DFT results

Ti2WC2 (R3m), Hf substituting for Ti (3-fold site), 1 in 14 by DFT-r2SCAN → lattice parameter a 3.045 angstrom, length of lattice vector c 21.91 angstrom, mean distance between the dopant and its 3 nearest neighbours 2.187 angstrom, relative change in volume per atom 1.181 %
ordered CaMg0.5Zn1.5 (R-3m, #166) by DFT-r2SCAN → lattice parameter a 5.685 angstrom, length of lattice vector c 13.80 angstrom
HgZn2S3, (11-20) thin film, thickness t ≈ 8 Å (ordered-cell indices) by DFT-PBEsol → lattice parameter a 6.736 angstrom, unit-cell parameter b 9.667 angstrom, avg. NN distance rNN 2.306 angstrom, thickness between the outermost atoms 6.698 angstrom
stishovite (SiO2) (P42/mnm, #136), substitutional rhenium on the silicon site, 1-in-16 replacement by DFT-r2SCAN → lattice parameter a 4.208 angstrom, length of lattice vector c 2.710 angstrom, mean distance between the dopant and its 6 nearest neighbours 1.946 angstrom, relative change in volume per atom 2.637 %